ScHfZrIn (P4/nmm) | r²SCAN | heat of formation -0.24 eV per atom
PuTaO6 (C2/m) | r²SCAN+U | heat of formation -2.52 eV per atom
Pr2OSe2 (P2_1/c) | r²SCAN | heat of formation -2.73 eV per atom
RbBaAsSe4 (P2_1/m) | r²SCAN+rVV10 | heat of formation -1.14 eV per atom